Within ωB97M-V/C-PCM//B3LYP-D4, the aqueous cleavage of the Si-Si bond of SiH-Si across the dimer of a nine-atom cage cut from Si(100) and capped with H (a cluster model of silicon) by OH⁻ (3 further explicit waters, etchant at 1 mol/L, an alternative to the lowest path found, direct path with no adduct) (remark: this method missed its lab check) is found to have a Gibbs free energy of activation ΔG‡ at 25 °C for the greatest climb from the reactants or any previously reached minimum of 53.7 kJ/mol.

attack by H<sub>3</sub>PO<sub>4</sub>(aq) on the SiON model cluster Si(OSiH<sub>3</sub>)(NH<sub>2</sub>)<sub>2</sub>-NHSiH<sub>3</sub> with rupture of the Si–N bond (3 further explicit waters, etchant at 1 mol/L, associative path) was studied in r2SCAN-D4/SMD//B3LYP-D4 (remark: this method missed its lab check; probably overstates the barrier, as another protonated group would leave first; ωB97M-V's Si-N barriers are far below those from measured etch rates), where its Gibbs free energy of activation ΔG‡ at 25 °C for the greatest climb from the reactants or any previously reached minimum equals 35.0 kJ/mol and its log10 of the reaction rate per bond in 1/s from the Eyring equation at 25 °C with 1 M etchant equals 6.7.

the aqueous cleavage of the Sn-O bond of Sn(OH)3-OZn(OH)(H2O)2 (a cluster model of an oxide of In, Ga, Zn or Sn, such as IGZO or ITO) by OH⁻ (3 further explicit waters, etchant at 1 mol/L, hydrolysis) was studied in r2SCAN-D4/SMD//B3LYP-D4 (remark: this method missed its lab check; the metal has fewer neighbors than in many solids, so may react far more easily than its film; the metal may hold too few waters; ωB97M-V's barriers on metals are below measured ones; forms with a further bridge, which can be much lower, were left out), where its Gibbs free energy of activation ΔG‡ at 25 °C for the greatest climb from the reactants or any previously reached minimum equals 56.1 kJ/mol and its log10 of the reaction rate per bond in 1/s from the Eyring equation at 25 °C with 1 M etchant equals 3.0.

Within ωB97M-V/C-PCM//B3LYP-D4, HF-induced Si–Si bond scission in the silicon model cluster Si(SiH<sub>3</sub>)<sub>3</sub>–SiH<sub>3</sub> in the aqueous phase (3 further explicit waters, etchant at 1 mol/L, associative path) (remark: this method missed its lab check) is found to have a Gibbs free energy of activation ΔG‡ at 25 °C for the greatest climb from the reactants or any previously reached minimum of 158.4 kJ/mol and a log10 of the reaction rate per bond in 1/s from the Eyring equation at 25 °C with 1 M etchant of -15.0.

Within r2SCAN-D4/SMD//B3LYP-D4, the aqueous cleavage of the Sn-N bond of Sn(OH)3-NHSn(OH)3 (a cluster model of the oxidised surface of a nitride of Sn) by F⁻ (3 further explicit waters, etchant at 1 mol/L, a path on which the metal first binds the new group) (remark: this method missed its lab check; the metal has fewer neighbors than in many solids, so may react far more easily than its film; the metal may hold too few waters; ωB97M-V's barriers on metals are below measured ones; forms with a further bridge, which can be much lower, were left out) is found to have a Gibbs free energy of activation ΔG‡ at 25 °C for the greatest climb from the reactants or any previously reached minimum of 75.9 kJ/mol and a log10 of the reaction rate per bond in 1/s from the Eyring equation at 25 °C with 1 M etchant of -0.5.

Within PBE0-D3(BJ)/SMD//B3LYP-D4, Si–N bond cleavage by aqueous H<sub>2</sub>PO<sub>4</sub>⁻ in the silicon nitride cluster model Si(NHSiH<sub>3</sub>)<sub>2</sub>(OH)-NHSiH<sub>3</sub> (3 further explicit waters, etchant at 1 mol/L, associative path) (remark: this method missed its lab check; ωB97M-V's Si-N barriers are far below those from measured etch rates) is found to have a Gibbs free energy of activation ΔG‡ at 25 °C for the greatest climb from the reactants or any previously reached minimum of 52.1 kJ/mol and a log10 of the reaction rate per bond in 1/s from the Eyring equation at 25 °C with 1 M etchant of 3.7.

the rupture of the Si–Cl bond in SiCl<sub>2</sub>(OH)-Cl on reaction with F⁻ in aqueous medium (3 further explicit waters, etchant at 1 mol/L, associative path) was studied in ωB97M-V/SMD//B3LYP-D4 (remark: this method missed its lab check), where its Gibbs free energy of activation ΔG‡ at 25 °C for the greatest climb from the reactants or any previously reached minimum equals 34.2 kJ/mol, its log10 of the reaction rate per bond in 1/s from the Eyring equation at 25 °C with 1 M etchant equals 6.8 and its log k<sub>2</sub> (Eyring, per bond, k<sub>2</sub> in M⁻¹ s⁻¹, 25 °C, infinite dilution) equals 6.8.

the aqueous cleavage of the Si-N bond of SiF3-NHSi(OH)3 (a cluster model of silicon nitride) by HF with H3O⁺ (3 further explicit waters, etchant at 1 mol/L, its parts already together, associative path) was studied in PBE0-D3(BJ)/SMD//B3LYP-D4 (remark: this method missed its lab check; ωB97M-V's Si-N barriers are far below those from measured etch rates), where its Gibbs free energy of activation ΔG‡ at 25 °C for the greatest climb from the reactants or any previously reached minimum equals 38.7 kJ/mol and its log10 of the Eyring rate constant per bond (s⁻¹) at 25 °C and 1 M preassociated etchant equals 6.0.

H<sub>3</sub>O⁺-assisted cleavage of the Si–O bond by H<sub>3</sub>PO<sub>4</sub> in water for the SiF<sub>3</sub>-OSiH<sub>3</sub> cluster model of SiO<sub>2</sub> (3 further explicit waters, etchant at 1 mol/L, its parts already together, associative path) was studied in PBE0-D3(BJ)/SMD//B3LYP-D4 (remark: this method missed its lab check; rough, as its top isn't a saddle), where its Gibbs free energy of activation ΔG‡ at 25 °C for the greatest climb from the reactants or any previously reached minimum equals 47.3 kJ/mol and its log10 of the Eyring rate constant per bond (s⁻¹) at 25 °C and 1 M preassociated etchant equals 4.5.

Within ωB97M-V/C-PCM//B3LYP-D4, the aqueous-phase scission of the Si-C linkage by OH⁻ in the Si(OSiH<sub>3</sub>)(OH)<sub>2</sub>-CH<sub>3</sub> cluster representing an organosilicate low-κ dielectric (3 further explicit waters, etchant at 1 mol/L, associative path) (remark: this method missed its lab check; B3LYP-D4 and ωB97M-V disagree, so the saddle may be misplaced) is found to have a Gibbs free energy of activation ΔG‡ at 25 °C for the greatest climb from the reactants or any previously reached minimum of 127.4 kJ/mol and a log10 of the reaction rate per bond in 1/s from the Eyring equation at 25 °C with 1 M etchant of -9.5.

Within DLPNO-CCSD(T)/CBS//B3LYP-D4 plus ωB97M-V/SMD solvation, the oxidation of the In–As bond in the InAs cluster model In(OH)<sub>2</sub>(H<sub>2</sub>O)-AsH<sub>2</sub> by H<sub>2</sub>O<sub>2</sub> in aqueous solution (3 further explicit waters, etchant at 1 mol/L, multistep oxidation) (remark: this method missed its lab check; B3LYP-D4 and ωB97M-V disagree, so the saddle may be misplaced; the metal has fewer neighbors than in many solids, so may react far more easily than its film; the metal may hold too few waters; ωB97M-V's barriers on metals are below measured ones) is found to have a Gibbs free energy of activation ΔG‡ at 25 °C for the greatest climb from the reactants or any previously reached minimum of 98.3 kJ/mol and a log10 of the reaction rate per bond in 1/s from the Eyring equation at 25 °C with 1 M etchant of -4.4.

Within LC-ωPBE-D3(BJ)/SMD//B3LYP-D4, the aqueous cleavage of the Si-O bond of Si(OH)3-OSi(OH)3 (a cluster model of SiO2) by HF2⁻ (2 further explicit waters, etchant at 1 mol/L, associative path) (remark: this method missed its lab check) is found to have a Gibbs free energy of activation ΔG‡ at 25 °C for the greatest climb from the reactants or any previously reached minimum of 44.9 kJ/mol and a log10 of the reaction rate per bond in 1/s from the Eyring equation at 25 °C with 1 M etchant of 4.9.

the HF-assisted hydrolysis of the Si–Cl bond in SiCl<sub>3</sub>-Cl in aqueous solution (3 further explicit waters, etchant at 1 mol/L, an alternative to the lowest path found, associative path) was studied in DLPNO-CCSD(T)/CBS//B3LYP-D4 plus ωB97M-V/SMD solvation (remark: this method missed its lab check), where its Gibbs free energy of activation ΔG‡ at 25 °C for the greatest climb from the reactants or any previously reached minimum equals 63.9 kJ/mol.

Within ωB97M-V/SMD//B3LYP-D4, wet-chemical scission of the gallium silicate model compound Ga(OH)<sub>2</sub>(H<sub>2</sub>O)–OSi(OH)<sub>3</sub> at its Ga–O linkage by HF combined with H<sub>3</sub>O⁺ in aqueous medium (3 further explicit waters, etchant at 1 mol/L, its parts already together, a path on which the metal first binds the new group) (remark: this method missed its lab check; the metal has fewer neighbors than in many solids, so may react far more easily than its film; the metal may hold too few waters; ωB97M-V's barriers on metals are below measured ones; forms with a further bridge, which can be much lower, were left out) is found to have a Gibbs free energy of activation ΔG‡ at 25 °C for the greatest climb from the reactants or any previously reached minimum of 39.8 kJ/mol and a log10 of the Eyring rate constant per bond (s⁻¹) at 25 °C and 1 M preassociated etchant of 5.8.

Within LC-ωPBE-D3(BJ)/SMD//B3LYP-D4, In–As bond cleavage in In(OH)<sub>2</sub>(H<sub>2</sub>O)-AsH<sub>2</sub> (a cluster model of InAs) by HF<sub>2</sub>⁻ in aqueous solution (3 further explicit waters, etchant at 1 mol/L, a path on which the metal first binds the new group) (remark: this method missed its lab check; the metal has fewer neighbors than in many solids, so may react far more easily than its film; the metal may hold too few waters; ωB97M-V's barriers on metals are below measured ones) is found to have a Gibbs energy of activation at 25 °C taken as the largest increase from the reactants or any preceding minimum on or off the reaction path of 79.2 kJ/mol and a log10 of the reaction rate per bond in 1/s from the Eyring equation at 25 °C with 1 M etchant of -1.1.

Ge–Si bond cleavage in Ge(SiH<sub>3</sub>)(OH)<sub>2</sub>-SiH<sub>3</sub> (a cluster model of SiGe) by OH⁻ in aqueous solution (3 further explicit waters, etchant at 1 mol/L, associative path) was studied in ωB97M-V/C-PCM//B3LYP-D4 (remark: this method missed its lab check; ωB97M-V's barriers for Ge and SiGe are far above those from measured etch rates), where its Gibbs free energy of activation ΔG‡ at 25 °C for the greatest climb from the reactants or any previously reached minimum equals 67.3 kJ/mol and its log10 of the reaction rate per bond in 1/s from the Eyring equation at 25 °C with 1 M etchant equals 1.0.

Within r2SCAN-D4/SMD//B3LYP-D4, the HCl-mediated splitting of the Zr–O bond in the Zr(OH)<sub>3</sub>-OSi(OH)<sub>3</sub> cluster model of zirconium silicate in aqueous media (3 further explicit waters, etchant at 1 mol/L, its parts already together, a path on which the metal first binds the new group) (remark: this method missed its lab check; the vibrations don't confirm a saddle; the metal has fewer neighbors than in many solids, so may react far more easily than its film; the metal may hold too few waters; ωB97M-V's barriers on metals are below measured ones; forms with a further bridge, which can be much lower, were left out) is found to have a Gibbs free energy of activation ΔG‡ at 25 °C for the greatest climb from the reactants or any previously reached minimum of 62.5 kJ/mol and a log10 of the Eyring rate constant per bond (s⁻¹) at 25 °C and 1 M preassociated etchant of 1.8.

Within ωB97M-V/C-PCM//B3LYP-D4, the aqueous reaction in which water, with the aid of H<sub>3</sub>PO<sub>4</sub>, breaks the Si-Br bond on post-halogen-etch silicon (modeled as the cluster Si(SiH<sub>3</sub>)<sub>3</sub>-Br) (3 further explicit waters, etchant at 1 mol/L, an alternative to the lowest path found, direct path with no adduct) (remark: this method missed its lab check) is found to have a Gibbs free energy of activation ΔG‡ at 25 °C for the greatest climb from the reactants or any previously reached minimum of 65.2 kJ/mol.

Within ωB97M-V/C-PCM//B3LYP-D4, Si–Ge bond cleavage in SiH(GeH<sub>3</sub>)(SiH<sub>3</sub>)-GeH<sub>3</sub> (a cluster model of SiGe) by HF<sub>2</sub>⁻ in aqueous solution (3 further explicit waters, etchant at 1 mol/L, associative path) (remark: this method missed its lab check; ωB97M-V's barriers for Ge and SiGe are far above those from measured etch rates) is found to have a Gibbs free energy of activation ΔG‡ at 25 °C for the greatest climb from the reactants or any previously reached minimum of 103.5 kJ/mol and a log10 of the reaction rate per bond in 1/s from the Eyring equation at 25 °C with 1 M etchant of -5.3.

Within ωB97M-V/C-PCM//B3LYP-D4, HCl-induced splitting of Si(OSiH<sub>3</sub>)F<sub>2</sub>-OSiH<sub>3</sub> (SiO<sub>2</sub> model cluster) at its Si–O bond under aqueous conditions (3 further explicit waters, etchant at 1 mol/L, its parts already together, associative path) (remark: this method missed its lab check) is found to have a Gibbs free energy of activation ΔG‡ at 25 °C for the greatest climb from the reactants or any previously reached minimum of 97.2 kJ/mol and a log10 of the Eyring rate constant per bond (s⁻¹) at 25 °C and 1 M preassociated etchant of -4.2.

aqueous Si–N bond cleavage by H<sub>3</sub>PO<sub>4</sub> at a Si(NH<sub>2</sub>)-NH corner site of the Si<sub>4</sub>(NH)<sub>6</sub> cage model of silicon nitride (other corners H-terminated) (3 further explicit waters, etchant at 1 mol/L, direct path with no adduct) was studied in PBE0-D3(BJ)/SMD//B3LYP-D4 (remark: this method missed its lab check; ωB97M-V's Si-N barriers are far below those from measured etch rates), where its Gibbs free energy of activation ΔG‡ at 25 °C for the greatest climb from the reactants or any previously reached minimum equals 23.8 kJ/mol and its log10 of the reaction rate per bond in 1/s from the Eyring equation at 25 °C with 1 M etchant equals 8.6.

the hydrolysis of the Si-H bond of Si(GeH<sub>3</sub>)(SiH<sub>3</sub>)<sub>2</sub>-H (SiGe cluster model) in water (3 further explicit waters, in pure water, associative path) was studied in PBE0-D3(BJ)/SMD//B3LYP-D4 (remark: this method missed its lab check), where its Gibbs free energy of activation ΔG‡ at 25 °C for the greatest climb from the reactants or any previously reached minimum equals 127.8 kJ/mol and its log10 of the Eyring rate constant per bond (s⁻¹) in pure water at 25 °C equals -9.6.

the cleavage of the B–O bond in the [BF<sub>3</sub>-OH]⁻ anion by aqueous HF (3 further explicit waters, etchant at 1 mol/L, direct path with no adduct) was studied in ωB97M-V/SMD//B3LYP-D4 (remark: this method missed its lab check), where its Gibbs free energy of activation ΔG‡ at 25 °C for the greatest climb from the reactants or any previously reached minimum equals 106.6 kJ/mol, its log10 of the reaction rate per bond in 1/s from the Eyring equation at 25 °C with 1 M etchant equals -5.9 and its log k<sub>2</sub> (Eyring, per bond, k<sub>2</sub> in M⁻¹ s⁻¹, 25 °C, infinite dilution) equals -5.9.

the aqueous cleavage of the Si-N bond of Si(OSi(OH)3)(OH)2-NHSiH3 (a cluster model of nitride with silica on it) by water (3 further explicit waters, in pure water, associative path) was studied in LC-ωPBE-D3(BJ)/SMD//B3LYP-D4 (remark: this method missed its lab check; ωB97M-V's Si-N barriers are far below those from measured etch rates), where its Gibbs free energy of activation ΔG‡ at 25 °C for the greatest climb from the reactants or any previously reached minimum equals 76.6 kJ/mol and its log10 of the Eyring rate constant per bond (s⁻¹) in pure water at 25 °C equals -0.6.

Within LC-ωPBE-D3(BJ)/SMD//B3LYP-D4, the aqueous-phase reaction of HF<sub>2</sub>⁻ with the hydrogen-terminated Si10 cage that cleaves the Si(OH)-Si bond at a corner representing the (111) surface (3 further explicit waters, etchant at 1 mol/L, associative path) (remark: this method missed its lab check) is found to have a Gibbs free energy of activation ΔG‡ at 25 °C for the greatest climb from the reactants or any previously reached minimum of 92.0 kJ/mol and a log10 of the reaction rate per bond in 1/s from the Eyring equation at 25 °C with 1 M etchant of -3.3.

Within DLPNO-CCSD(T)/CBS//B3LYP-D4 plus ωB97M-V/SMD solvation, the aqueous cleavage of the Si-Si bond of Si(OH)3-SiH3 (a cluster model of silicon) by HF (2 further explicit waters, etchant at 1 mol/L, associative path) (remark: this method missed its lab check) is found to have a Gibbs free energy of activation ΔG‡ at 25 °C for the greatest climb from the reactants or any previously reached minimum of 95.5 kJ/mol and a log10 of the reaction rate per bond in 1/s from the Eyring equation at 25 °C with 1 M etchant of -3.9.

Within r2SCAN-D4/SMD//B3LYP-D4, the aqueous cleavage of the Si-O bond of Si(CH2Cl)(OH)2-OSiH3 (a cluster model of a low-k film or a silane's monolayer) by water (3 further explicit waters, in pure water, associative path) (remark: this method missed its lab check) is found to have a Gibbs free energy of activation ΔG‡ at 25 °C for the greatest climb from the reactants or any previously reached minimum of 76.7 kJ/mol and a log10 of the Eyring rate constant per bond (s⁻¹) in pure water at 25 °C of -0.6.

Within ωB97M-V/SMD//B3LYP-D4, the aqueous-phase reaction of OH⁻ and N(CH<sub>3</sub>)<sub>4</sub>⁺ with the silicon cluster model Si(SiH<sub>3</sub>)F<sub>2</sub>-SiH<sub>3</sub> that breaks the Si–Si bond (3 further explicit waters, etchant at 1 mol/L, its parts already together, associative path) (remark: this method missed its lab check) is found to have a Gibbs free energy of activation ΔG‡ at 25 °C for the greatest climb from the reactants or any previously reached minimum of 41.2 kJ/mol and a log10 of the Eyring rate constant per bond (s⁻¹) at 25 °C and 1 M preassociated etchant of 5.6.

the aqueous cleavage of the Si-N bond of Si(NHSiH3)3-NH2 (a cluster model of silicon nitride) by two HF (3 further explicit waters, etchant at 1 mol/L, its parts already together, associative path) was studied in ωB97M-V/C-PCM//B3LYP-D4 (remark: this method missed its lab check; ωB97M-V's Si-N barriers are far below those from measured etch rates), where its Gibbs free energy of activation ΔG‡ at 25 °C for the greatest climb from the reactants or any previously reached minimum equals 38.1 kJ/mol and its log10 of the Eyring rate constant per bond (s⁻¹) at 25 °C and 1 M preassociated etchant equals 6.1.

Within ωB97M-V/SMD//B3LYP-D4, the Si(NHSiH<sub>3</sub>)<sub>2</sub>(OH)-NHSiH<sub>3</sub> + N(CH<sub>3</sub>)<sub>4</sub>⁺/OH⁻ reaction in water (Si–N cleavage, silicon nitride cluster model) (3 further explicit waters, etchant at 1 mol/L, its parts already together, an alternative to the lowest path found, associative path) (remark: this method missed its lab check; ωB97M-V's Si-N barriers are far below those from measured etch rates) is found to have a Gibbs free energy of activation ΔG‡ at 25 °C for the greatest climb from the reactants or any previously reached minimum of 62.0 kJ/mol.

the aqueous oxidation of the Si-Si bond of SiH-Si at a corner of a ten-atom cage cut from silicon and capped with H, as on a (111) face (a cluster model of silicon) by H2O2 (3 further explicit waters, etchant at 1 mol/L, one-step oxidation) was studied in r2SCAN-D4/SMD//B3LYP-D4 (remark: this method missed its lab check), where its Gibbs free energy of activation ΔG‡ at 25 °C for the greatest climb from the reactants or any previously reached minimum equals 95.1 kJ/mol and its log10 of the reaction rate per bond in 1/s from the Eyring equation at 25 °C with 1 M etchant equals -3.9.

Within ωB97M-V/SMD//B3LYP-D4, the aqueous cleavage of the Si-Si bond of SiH2(OH)-SiH2PH2 (a cluster model of phosphorus-doped silicon) by water (3 further explicit waters, in pure water, direct path with no adduct) (remark: this method missed its lab check) is found to have a Gibbs free energy of activation ΔG‡ at 25 °C for the greatest climb from the reactants or any previously reached minimum of 101.2 kJ/mol and a log10 of the Eyring rate constant per bond (s⁻¹) in pure water at 25 °C of -4.9.